DFT results

formula, symmetry, case, functional, remark, result
beta-trisilicon tetranitride, "P6_3/m, No. 176", "C replacing Si, charge +1, spin 1/2, about Cs symmetry, nucleus: N with 3 Si at 1.73 to 1.75 Å, 2.77 Å from the atom with the most spin, mean of 2 alike", r²SCAN on HSE06 geometries, in a test radical the isotropic part was over 25% off the all-electron value, ¹⁴N Fermi contact hyperfine constant 8.26 MHz; ¹⁴N anisotropic hyperfine constant b (A∥ = a + 2b) 4.43 MHz
wurtzite gallium(III) nitride, "P6_3mc, No. 186", "Al replacing Ga paired with a N self-interstitial, charge +2, spin 1/2, about C1 symmetry, nucleus: N with 4 Ga at 1.88 to 1.95 Å, 3.84 Å from the atom with the most spin", DD-PBE0 on HSE06 geometries, -, ¹⁴N Fermi contact hyperfine constant 5.70 MHz; ¹⁴N anisotropic hyperfine constant b (A∥ = a + 2b) 1.70 MHz; ¹⁴N NQCC 0.65 MHz; net spin within the atom's Voronoi cell 0.030 electrons